[transition-state theory on ωB97M-V//r²SCAN+rVV10] methylated amorphous SiO2 (a model of SiOCH), with 2.8 Si-CH3 and 1.4 OH per nm², carrying the product of O-H* + Ru(C6H6)(chd) → O-Ru(C6H6)(chd·H)*, reaction Ru(C6H6)(chd·H)* + H2 → Ru(chd·H)(H2)* + C6H6 (with further changes of bonds), 10 Pa gas pressure, 1.45 nm² cell (remark: not checked against measurements; a lower path may exist; one patch of a glass that a learned potential made; the slab may have a lower form): Arrhenius activation energy of the reaction from the adsorbed state (250 °C) = 1.16 eV, log10 of the rate constant of the reaction from the adsorbed state in s⁻¹ (250 °C) = 1.0, log10 of the reaction probability per collision (250 °C) = -11.9